Task: estimate the r2SCAN result for the (112) symmetric tilt grain boundary about the [1-10] axis in θ-CuAl2, with Si replacing Al (GB solute coverage = 1.21 atoms nm⁻²) (remark: may include another fault beside the boundary; a lower structure may exist).
Answer: nearest-neighbor Si-Cu distance (shortest) 2.36 Å, nearest-neighbor Si-Al distance (shortest) 2.55 Å and expansion normal to the boundary relative to the clean boundary -0.02 Å